First-principles data

| Compound | Case | Theory | Remark | Result |
|---|---|---|---|---|
| theta-aluminum oxide | N at the O position complexed with N at the O position, charge -1, spin 1/2, on the O site with 3 Al at a mean 1.79 Å and the O site with 3 Al at a mean 1.79 Å, about C2h symmetry, nucleus: O with 4 Al at 1.80 to 2.05 Å, 2.79 Å from the atom with the most spin, mean of 4 alike | r2SCAN on HSE06 geometries | this charge is never the stable one; in a test radical the isotropic part was over 25% off the all-electron value | isotropic ¹⁷O hyperfine coupling a 3.76 MHz; axial ¹⁷O hyperfine coupling b (A∥ = a + 2b) -0.16 MHz |
| baddeleyite (zirconium dioxide) | Si at the Zr position complexed with C at the O position, charge +3, spin 1/2, on the O site with 3 Zr at a mean 2.09 Å, about C1 symmetry, nucleus: O with 1 Si at 1.74 Å and 3 Zr at 2.21 to 2.46 Å, 2.63 Å from the atom with the most spin | PBEsol on HSE06 geometries | - | isotropic ¹⁷O hyperfine coupling a -7.03 MHz; axial ¹⁷O hyperfine coupling b (A∥ = a + 2b) -2.80 MHz; quadrupole coupling eQVzz/h of ¹⁷O -2.40 MHz; net spin on the atom (in its Voronoi cell) 0.018 electrons |
| m-hafnia | Hg at the Hf position, charge -3, spin 1/2, about C1 symmetry, nucleus: O with 2 Hf at 1.93 to 2.01 Å and 1 Hg at 2.28 Å, 2.28 Å from the atom with the most spin | DD-PBE0 on HSE06 geometries | this charge is never the stable one | isotropic ¹⁷O hyperfine coupling a -78.7 MHz; axial ¹⁷O hyperfine coupling b (A∥ = a + 2b) -6.76 MHz; quadrupole coupling eQVzz/h of ¹⁷O -0.53 MHz; net spin on the atom (in its Voronoi cell) 0.057 electrons |